FeY7Br12 in P-1, triclinic; r²SCAN+rVV10; magnetization M 0.05 μB/atom
IrCoKS3 in P2_1/m, monoclinic; r2SCAN; magnetization M 0.00 μB/atom
UMn3Na3Se8 in R-3m, rhombohedral; r2SCAN; magnetization M 0.93 μB/atom
MnCo5O12 in C2/m, monoclinic; r²SCAN+U+rVV10; magnetization M 0.00 μB/atom
Ir2RuFe in Pmmm, orthorhombic; r2SCAN; magnetization M 0.00 μB/atom
CsZnMoF6 in Imma; r²SCAN+U; magnetization M 0.33 μB/atom
KMgNpCl6 in P-31c; r²SCAN+U; magnetization M 0.44 μB/atom
Rb2CrCl3F in Immm; r²SCAN+U+rVV10; magnetization M 0.00 μB/atom